RPBE//rev-vdW-DF2 predicts that the reaction cyclo[C(CH2CH2)CH(O)CHCHCHCH]* + O* → cyclo[C(CH2CH)CH(O)CHCHCHCH]* + OH* on Ru(10-11) (remark: not checked against measurements) has a ΔE_rxn (species adsorbed separately) of 0.32 eV.
rev-vdW-DF2 predicts that CH3N(ads) → CH3(ads) + N(ads) on the Mo(111) surface (remark: not checked against measurements) has a ΔE_rxn (species adsorbed separately) of -0.64 eV.